DFT results

- Σ57 (445)[1-10] symmetric tilt grain boundary in CsCl-type NiAl: r2SCAN + Landauer transport (remark: this method missed its lab check on pure metals' clean boundaries) RA 0.657 fΩ m², average reflection probability R 41.4 %, area-normalized Landauer conductance 0.6301 ×10¹⁵ S/m²
- the Σ3 (441)/(225)[1-10] asymmetric tilt grain boundary in bcc W: r2SCAN + Landauer transport (remark: this method missed its lab check; may not be converged) RA 1.55 fΩ m², average electron reflection coefficient, incident from the (441) grain 55.4 %, average electron reflection coefficient, incident from the (225) grain 57.1 %, area-normalized Landauer conductance 0.3633 ×10¹⁵ S/m²
- asymmetric 40.5° grain boundary (5 -14 3)/(-5 -13 6) (Σ23) in fcc Ir: PBEsol + Landauer transport (remark: the same calculation in r2SCAN missed its lab check) RA 0.660 fΩ m², average electron reflection coefficient, incident from the (5 1̄4 3) grain 57.8 %, average electron reflection coefficient, incident from the (5̄ 1̄3 6) grain 57.2 %, area-normalized Landauer conductance 0.8714 ×10¹⁵ S/m²
- the Σ3 (33-2)/(-1 -1 14)[1-10] asymmetric tilt grain boundary in bcc Ta: r2SCAN + Landauer transport (remark: this method missed its lab check) RA 0.526 fΩ m², average electron reflection coefficient, incident from the (332̄) grain 47.0 %, average electron reflection coefficient, incident from the (1̄ 1̄ 14) grain 48.7 %, area-normalized Landauer conductance 0.9093 ×10¹⁵ S/m²
- Σ33 (554)[1-10] symmetric tilt grain boundary in fcc Cu: LAK + Landauer transport (remark: the same calculation in r2SCAN missed its lab check) RA 0.115 fΩ m², average reflection probability R 11.4 %, area-normalized Landauer conductance 0.9878 ×10¹⁵ S/m²
- Σ61 (650)[001] symmetric tilt grain boundary in fcc Al: LAK + Landauer transport (remark: the same calculation in r2SCAN missed its lab check) RA 0.262 fΩ m², average reflection probability R 26.0 %, area-normalized Landauer conductance 0.9920 ×10¹⁵ S/m²
- the Σ37 (750)[001] symmetric tilt grain boundary in bcc Mo: PBEsol + Landauer transport (remark: the same calculation in r2SCAN missed its lab check) RA 0.605 fΩ m², average reflection probability R 42.5 %, area-normalized Landauer conductance 0.7029 ×10¹⁵ S/m²
- asymmetric 46.4° grain boundary (12 -11 5)/(16 -3 -5) (Σ29) in CsCl-type RuAl: r2SCAN + Landauer transport (remark: this method missed its lab check on pure metals' clean boundaries) RA 1.26 fΩ m², average electron reflection coefficient, incident from the (12 1̄1 5) grain 63.6 %, average electron reflection coefficient, incident from the (16 3̄ 5̄) grain 62.0 %, area-normalized Landauer conductance 0.4999 ×10¹⁵ S/m²
- H-decorated interface (8.2 H/nm²) between the Al and Al₂ terminations of θ-CuAl₂(110), stacking from bottom to top, close-packed rows parallel: PBEsol + Landauer transport (remark: the same calculation in r2SCAN missed its lab check on sharp joins of pure metals; an idealized interface) RA 0.611 fΩ m², average reflection probability R 36.0 %, area-normalized Landauer conductance 0.5904 ×10¹⁵ S/m²